Computed values

| Formula | Space group | Case | Functional | Result |
|---|---|---|---|---|
| trigonal Mo₂N₄NbRu | P3m1 | neutral Ru-on-Mo antisite defect (site 2 of 2), supercell of 32 atoms | DFT-HSE06 | density of states within about 0.4 eV of the Fermi energy 0.351 states/eV per atom |
| rhombohedral Cr₂O₆SnZn | R3 | neutral O vacancy defect (site 1 of 2), relative to the pure elements, supercell of 40 atoms | DFT-HSE06 | E_f 4.18 eV |